Simulation summary

Ni3PtGe2 (P4mm) by DFT-r2SCAN → states at Fermi level with spin-orbit coupling 0.22 per eV per atom
TlAg2SnCl8 (P-1, no. 2) by r2SCAN+rVV10 → states at Fermi level with spin-orbit coupling 0.20 per eV per atom
Mg14NbSn (Amm2, no. 38) by DFT-r2SCAN → states at Fermi level with spin-orbit coupling 0.39 per eV per atom
Ba2GeTeSe5 (Cmc21, no. 36) by r2SCAN+rVV10 → states at Fermi level with spin-orbit coupling 0.12 per eV per atom
Pd14PtAg (Amm2) by DFT-r2SCAN → states at Fermi level with spin-orbit coupling 1.29 per eV per atom
CrIrO4 (I41md, no. 109) by r2SCAN+U → states at Fermi level with spin-orbit coupling 0.41 per eV per atom
La4IrPTe2 (P2/m, no. 10) by r2SCAN+rVV10 → states at Fermi level with spin-orbit coupling 0.64 per eV per atom
Ag2CuPTe4 (I-4, no. 82) by r2SCAN+rVV10 → states at Fermi level with spin-orbit coupling 0.018 per eV per atom
K6Na14MgTl18 (Pm-3, no. 200) by DFT-r2SCAN → states at Fermi level with spin-orbit coupling 0.03 per eV per atom
Cs2TmTe3O12 (R-3m, no. 166) by DFT-r2SCAN (remark: 4f levels left out) → states at Fermi level with spin-orbit coupling 0.35 per eV per atom
Ce2NpN4 (Pbam, no. 55) by DFT-r2SCAN → states at Fermi level with spin-orbit coupling 0.50 per eV per atom
HfTiPdCu (P4mm, no. 99) by DFT-r2SCAN → states at Fermi level with spin-orbit coupling 0.53 per eV per atom
Ta6W5Ir (Immm, no. 71) by DFT-r2SCAN → states at Fermi level with spin-orbit coupling 0.42 per eV per atom, cohesive energy with spin-orbit coupling 7.70 eV/atom
YAgAu2Al2 (P-3m1, no. 164) by DFT-r2SCAN → states at Fermi level with spin-orbit coupling 0.39 per eV per atom
LaRuSn3 (Pm-3n, no. 223) by DFT-r2SCAN → states at Fermi level with spin-orbit coupling 0.51 per eV per atom
Pt5GaSb (P4/mmm, no. 123) by DFT-r2SCAN → states at Fermi level with spin-orbit coupling 0.17 per eV per atom
Ta4Mo3 (C2/m) by DFT-r2SCAN → states at Fermi level with spin-orbit coupling 0.64 per eV per atom
Ni5Pt4Cu4 (I4/m, no. 87) by DFT-r2SCAN → states at Fermi level with spin-orbit coupling 0.91 per eV per atom, cohesive energy with spin-orbit coupling 4.63 eV/atom
U3Al2Si3 (I4cm, no. 108) by DFT-r2SCAN → states at Fermi level with spin-orbit coupling 0.79 per eV per atom
In8GaSn5 (I-4, no. 82) by DFT-r2SCAN → states at Fermi level with spin-orbit coupling 0.54 per eV per atom
Ba2Pd4PtSb3 (P-4m2, no. 115) by DFT-r2SCAN → states at Fermi level with spin-orbit coupling 0.59 per eV per atom
Zr5SiBi3 (P63/mcm, no. 193) by DFT-r2SCAN → states at Fermi level with spin-orbit coupling 0.50 per eV per atom
Sc2Ir3Si (R-3m) by DFT-r2SCAN → states at Fermi level with spin-orbit coupling 0.61 per eV per atom, cohesive energy with spin-orbit coupling 6.35 eV/atom
Ra2Os7O18 (P-1, no. 2) by DFT-r2SCAN → states at Fermi level with spin-orbit coupling 0.34 per eV per atom
V6FeSn (Pm-3, no. 200) by DFT-r2SCAN → states at Fermi level with spin-orbit coupling 0.95 per eV per atom
Ba2AgPtO6 (I4/m, no. 87) by DFT-r2SCAN → states at Fermi level with spin-orbit coupling 0.48 per eV per atom
Ti4NbIr3 (Pmmm, no. 47) by DFT-r2SCAN → states at Fermi level with spin-orbit coupling 0.59 per eV per atom, cohesive energy with spin-orbit coupling 6.29 eV/atom
ZrPdPt4 (C2/m, no. 12) by DFT-r2SCAN → states at Fermi level with spin-orbit coupling 0.57 per eV per atom
PtTi3N2 (P63/mmc, no. 194) by DFT-r2SCAN → states at Fermi level with spin-orbit coupling 0.45 per eV per atom, cohesive energy with spin-orbit coupling 6.36 eV/atom
Ta3Nb8 (C2/m, no. 12) by DFT-r2SCAN → states at Fermi level with spin-orbit coupling 1.36 per eV per atom, cohesive energy with spin-orbit coupling 6.67 eV/atom
Mg4PtAg2 (R-3m, no. 166) by DFT-r2SCAN → states at Fermi level with spin-orbit coupling 0.35 per eV per atom
LiUHfS4 (Imma, no. 74) by DFT-r2SCAN → states at Fermi level with spin-orbit coupling 0.22 per eV per atom